formula & symmetry & case & theory & remark & result \\
\hline
H-terminated GaN(0001) & - & reaction AlCH3(g) → AlCH3* (adsorption of a growth species), fractional H surface coverage 0.75, slab supercell with 1.05 nm² surface area per side & r2SCAN+rVV10 & not checked against measurements & energy change on adsorption ΔE -3.02 eV \\
surface reaction Ru(C2H5)(CO)_ads → Ru(CO)_ads + C2H5_ads over Ru(10-11) & - & - & harmonic transition-state theory on optB88-vdW//rev-vdW-DF2 & the same calculation in rev-vdW-DF2 missed its lab check on barriers & log10(k1/s⁻¹), forward step, T = 200 °C 10.8; log10(k1/s⁻¹), forward step, T = 300 °C 11.1; log10(k1/s⁻¹), forward step, T = 400 °C 11.4; log10 kb (s⁻¹ per site, unit coverages) at 300 °C 10.0 \\
monoclinic HfO2 & - & sodium substitutional on hafnium, charge -2, spin 1/2, about C1 symmetry, nucleus: Na with 7 O at 2.20 to 2.45 Å, part of the defect, 2.36 Å from the atom with the most spin & HSE06 & this charge is never the stable one; the isotropic part lacks core polarization & smallest-magnitude principal value of the ²³Na hyperfine tensor 0.43 MHz; ²³Na HFC principal value Ai (middle in magnitude) 0.48 MHz; ²³Na A-tensor eigenvalue with the largest absolute value 10.7 MHz \\
clean RuAl(110) & - & recoil ejection of Al from the surface, kick along the outward normal to the Al atom, which has 6 Al-Ru and 4 Al-Al bonds to the surface and lies 0.01 Å below the highest atom, 1.00 nm² cell at 0 K & r2SCAN molecular dynamics & not checked against measurements; r2SCAN probably overstates the slab's magnetism; from the kinematics of one elastic head-on hit from behind, so not a sputtering threshold & incident He ion energy Ei at which T_max reaches the recoil threshold 16.5 eV; incident Ne ion energy Ei at which T_max reaches the recoil threshold 7.57 eV; incident Ar ion energy Ei at which T_max reaches the recoil threshold 7.71 eV; incident Kr ion energy Ei at which T_max reaches the recoil threshold 10.1 eV; incident Xe ion energy Ei at which T_max reaches the recoil threshold 13.1 eV; threshold incident electron energy Eth for knock-on ejection 84.3 keV \\
Σ9 (221)[1-10] symmetric tilt grain boundary in CsCl-type NiAl & - & - & PBEsol & not checked against measurements; a lower structure may exist; the cut leaves faces that lie above the crystal's plain ones & W_sep 4.16 J m⁻² \\
CH3NC* + O* → CH2NC* + OH* on Cu(111) & - & - & RPBE//rev-vdW-DF2 & - & activation energy Ea (reference: reactants adsorbed separately) 0.72 eV \\
B2 ScRh & Pm-3m & r2SCAN structure & LAK & - & ballistic conductance per unit area across the (001) plane 0.386 ×10¹⁵ S/m²; ballistic conductance per unit area across the (110) plane 0.390 ×10¹⁵ S/m²; ballistic conductance per unit area across the (111) plane 0.390 ×10¹⁵ S/m² \\
isolated system of one neutral mercury atom and one neutral bismuth atom & - & head-on impact, CM-frame energies, lowest electronic state obtained & scalar-relativistic Hartree-Fock & not checked against measurements & minimum internuclear distance at a collision energy of 300 eV 1.086 Å; minimum internuclear distance at a collision energy of 1000 eV 0.820 Å; minimum internuclear distance at a collision energy of 3000 eV 0.611 Å \\
Sc(CH3NC(CH3)NCH2)Cp2 adsorbed on Al/Sc-terminated Al3Sc(111) & - & - & rev-vdW-DF2 & some starts fell apart, so it may be short-lived & net Bader charge of the adsorbate -0.73 e; work function change upon adsorption at one adsorbate per 2.03 nm² -0.82 eV; highest harmonic wavenumber of the adsorbate 3148 cm^-1 \\
[TeO2(OH)4]²⁻(aq) & - & octahedral, S = 0 & B3LYP-D4/C-PCM with no outer waters & - & shortest bond length from Te to oxo 1.869 Å; longest bond length from Te to oxo 1.888 Å; tellurium–hydroxide bond length 2.047 Å \\
amorphous In-Ga-Zn oxide (In:Ga:Zn = 1:1:4) & - & O atom (bonded to 2 In and 2 Zn; 3.09 Å from the defect) at an O vacancy holding one H (charge -1; as H on metal; the missing O was bonded to 1 In and 2 Zn; nearest metals Zn at 1.9 Å, Zn at 1.9 Å, In at 2.5 Å, Zn at 3.0 Å and Ga at 3.1 Å) & HSE06 on r2SCAN geometries & such values missed their lab check; a learned potential made the glass; metals trap two of the electrons, and in HSE06 such forms are almost never as stable as charge +1; includes a lasting rearrangement of the glass & oxygen-17 quadrupolar coupling C_Q 2.32 MHz \\
orthorhombic GeAsSe & Pnna & hydrogen substitutional on selenium & r2SCAN+rVV10 & - & QTAIM charge of the H atom with the defect in the +1 charge state -0.29 e; QTAIM charge of the H atom with the defect in the 0 charge state -0.28 e; QTAIM charge of the H atom with the defect in the -1 charge state -0.30 e \\